Simulation summary

AlF3 (Im-3), electrons
functional: r2SCAN+SOC
Seebeck coefficient at 300 K (doping 1e+18 per cm³): -418 μV/K
Seebeck coefficient at 300 K (doping 1e+19 per cm³): -226 μV/K
Seebeck coefficient at 300 K (doping 1e+20 per cm³): -75 μV/K